We ran PET-OMat-S (machine-learned potential) on the (010) surface of InSn (C2/m) (11.5 Å film) and found that its surface energy per unit area is 0.4 J/m^2. When the ordered Sn0.5Ge0.5O2 (0 0 1) surface (P2/c) (film 5.1 angstroms in thickness) is calculated with PBE+D3(BJ) (remark: doubtful: it includes the strain energy of another functional's geometry), the surface energy per unit area is 1.2 J/m^2. We ran PET-OMat-S (machine-learned potential) on the LiMg2Sn (0 1 0) surface (Cm) (film 9.7 angstroms in thickness) and found that its surface energy per unit area is 0.5 J/m^2. When the As3Ga2In (1 0 0) surface (Imm2) (film 8.2 angstroms in thickness) is calculated with PBE, the surface energy per unit area is 0.5 J/m^2. We ran LDA on the fluorite-type cobalt disilicide (1 1 1) surface (Fm-3m) (film 9.2 angstroms in thickness) and found that its surface energy per unit area is 1.8 J/m^2. We ran LDA on the PbS2Sn (11-20) surface (R-3m) (film 6.3 angstroms in thickness) (remark: doubtful: it includes the strain energy of another functional's geometry) and found that its surface energy per unit area is 0.8 J/m^2. When a (1 0 0) slab of NaBiS2 (sodium bismuth sulfide) (Fdd2) (film 10.2 angstroms in thickness) is calculated with WC (remark: doubtful: it includes the strain energy of another functional's geometry), the surface energy per unit area is 0.5 J/m^2. When the chalcopyrite In0.5Ga0.5P (1 1 0) surface (film 6.0 angstroms in thickness) is calculated with vdW-DF2 (remark: doubtful: it includes the strain energy of another functional's geometry), the surface energy per unit area is 0.7 J/m^2. We ran r2SCAN on a (10-10) slab of ZrN (zirconium mononitride) (P63/mmc) (film 5.5 angstroms in thickness) (remark: doubtful: it includes the strain energy of another functional's geometry) and found that its surface energy per unit area is 2.1 J/m^2. We ran PBE on the PtSn4 (0 0 1) surface (Ccce) (film 6.4 angstroms in thickness) (remark: doubtful: it includes the strain energy of another functional's geometry) and found that its surface energy per unit area is 0.7 J/m^2. When the CdPbTe2 (11-20) surface (R-3m) (film 6.6 angstroms in thickness) is calculated with LDA (remark: doubtful: it includes the strain energy of another functional's geometry), the surface energy per unit area is 0.5 J/m^2. We ran SevenNet-0 (machine-learned potential) on the ordered Zr0.5Ti0.5O2 (0 0 1) surface (I41/a) (film 5.2 angstroms in thickness) and found that its surface energy per unit area is 0.7 J/m^2. We ran r2SCAN+D4 on the AsGa5NP3 (1 0 0) surface (Imm2) (film 7.5 angstroms in thickness) and found that its surface energy per unit area is 0.9 J/m^2. When the (010) surface of HfTiSi4 (Amm2) (7.2 Å film) is calculated with PBE, the surface energy per unit area is 1.9 J/m^2. We ran PET-OMat-S (machine-learned potential) on the AgIn3Ni (11-20) surface (P3m1) (film 9.3 angstroms in thickness) and found that its surface energy per unit area is 0.6 J/m^2. When the NbZr (0 0 1) surface (P21/m) (film 17.0 angstroms in thickness) is calculated with PBE (remark: doubtful: it includes the strain energy of another functional's geometry), the surface energy per unit area is 1.6 J/m^2.